First-principles data

| Crystal | Space group | System | Functional | Remark | Result |
|---|---|---|---|---|---|
| a-SiO2 functionalized with OH at 4.1 groups/nm² | - | N atom (bonded to 3 C; one of 2 alike) of intact adsorbed 1,3-dimethylimidazol-2-ylidene, surface concentration Γ = 0.69 nm⁻² | PBEsol ΔSCF on r2SCAN+rVV10 geometries | its lab check passed, but had no case like this; one small patch, and a learned potential made the glass; the surface is metastable, as it has a lower form; at best metastable, as a reacted form is lower | core-level N 1s binding energy (from the vacuum level of the adsorbate-free surface, calibrated to one measured line) 407.27 eV |
| gaseous nitrosyl fluoride (FNO) | - | F atom (bonded to N), one molecule in free space | r2SCAN on r2SCAN+rVV10 geometries | - | Bader charge of F (ground state) -0.39 e; Bader charge of F (with the core hole, counting its charge) 0.15 e |
| cubic carbon | Fd-3m | Ir_C center, q = +1, defect density 1×10²⁰ cm⁻³, without phonon-carrier scattering | PBEsol (partly with r2SCAN force constants) + T-matrix and Boltzmann transport | the same calculation in r2SCAN missed its lab check on dopants that give free carriers; from a small supercell, whose images affect the defect strongly | lattice thermal conductivity at 200 K 515 W/(m K); lattice thermal conductivity at 400 K 468 W/(m K); lattice thermal conductivity at 600 K 420 W/(m K) |
| amorphous HfO2 with 6.7 OH per 100 Å² of surface | - | reaction C6H9* + H* → BuCCH at a full inhibitor layer of 1-hexyne (bound by BuCCH + OH* → C6H9* + H2O; 5.0 per nm²), 1.19 nm² surface unit cell | rev-vdW-DF2//r2SCAN+rVV10 | r2SCAN+rVV10 missed its lab check on layers' densities and losses; one patch of a glass that a learned potential made; the reference surface relaxed to a lower form | activation barrier 0.60 eV; reaction energy (to the adsorbed products) -0.13 eV; reaction energy (to the separated products) 0.34 eV; desorption energy of the gaseous product 0.46 eV |
| wurtzite AlN alloyed with Mg and Ta at 16.7% and 8.33% of the cation sites, respectively | - | (0001) film, +1% biaxial strain, one Al36Mg8Ta4N48 SQS | LDA | the same calculation in r2SCAN+rVV10 missed its lab check | electromechanical coupling kt² 18.1 % |
| undercoordinated Si atom (two bonds to O, one to Si, one dangling) near the boundary between SiO2 and the (110) surface of Si0.75Ge0.25 strained to a Si substrate | - | 1.4 Å into the amorphous SiO2 from interface 1, total charge 0, reaction: Si-H + H2O → Si-OH + H2 | HSE06 | one path at one site in one model; the products have a lower arrangement; not checked against measurements | reverse barrier 1.75 eV; reaction energy (final less initial state) -0.02 eV |
| diffusion of the Sc self-interstitial along the Σ5 (310)[001] symmetric tilt grain boundary in L12 Al3Sc | - | - | r²SCAN | not checked against measurements; the defect's lowest form includes an antisite, and might come apart; a path might leave an antisite behind | migration barrier (along [001]) 1.84 eV; migration barrier (along [1-30]) 3.00 eV; migration barrier in the easiest direction minus the bulk's 1.04 eV; migration barrier in the easiest direction minus the bulk's, plus the segregation energy -2.17 eV |
| diamond cubic elemental silicon | Fd-3m | V_Si-Zn_Si, most stable geometry for each charge state | HSE06 | - | relaxation volume (charge 0) -23.6 Å³; slope of the formation energy with tensile biaxial strain in the (001) plane (charge 0) 182 meV/%; slope of the formation energy with tensile strain under uniaxial stress along [110] (charge 0, minimum over orientations) 45 meV/%; slope of the formation energy with tensile strain under uniaxial stress along [110] (charge 0, maximum over orientations) 125 meV/% |
| an adlayer of NH3 on Al/Ir-terminated IrAl(110) | - | 1.02 nm² cell | optB88-vdW//rev-vdW-DF2 | not checked against measurements | mean adsorption energy per adsorbate (negative if bound) (1.0 per nm²) -0.95 eV; mean adsorption energy per adsorbate (negative if bound) (2.0 per nm²) -0.85 eV; mean adsorption energy per adsorbate (negative if bound) (2.9 per nm²) -0.76 eV; mean adsorption energy per adsorbate (negative if bound) (3.9 per nm²) -0.72 eV; mean adsorption energy per adsorbate (negative if bound) (4.9 per nm²) -0.62 eV; mean adsorption energy per adsorbate (negative if bound) (5.9 per nm²) -0.55 eV |
| the product complex of the gas-phase reaction H2O + Si(OCH3)(OSiH3)3 → Si(OH)(OSiH3)3 + CH3OH | - | singlet; second reactant: a molecular model of a methoxy group; surface modeled: silica | r2SCAN-D4//ωB97X-D3(BJ) | not checked against measurements | enthalpy at 298 K relative to the separated reactants -27.1 kJ/mol |
| rutile TiO2 with 1 In for Ti and 1 P for Ti in 8 formula units | - | lowest arrangement found, stress-free, space group Cm, the ideal rutile cell's axes a ≤ b | PBEsol | not checked against measurements | lattice constant a 4.631 Å; lattice constant b 4.631 Å; lattice constant c 2.945 Å; volume per formula unit 31.55 Å³; largest deviation of a cell angle from 90° 2.2 degrees |
| monoclinic (P21/c) Hf0.5Zr0.5O2 with Ca on 6.25% of the cation sites and compensating vacancies on 3.12% of the O sites | - | clamped to the polar phase's (001) plane at 0% biaxial strain, in its own lowest orientation, one quasi-random Hf15Zr15Ca2O62 cell | PBEsol | not checked against measurements | mean static permittivity (at fixed strain) 18.9; static permittivity normal to the film (at fixed strain, with its long axis along the film's normal and its twofold axis in the film's plane) 16.1; mean optical permittivity 5.00; lowest principal static permittivity (at fixed strain) 15.8; middle principal static permittivity (at fixed strain) 20.3; highest principal static permittivity (at fixed strain) 20.5 |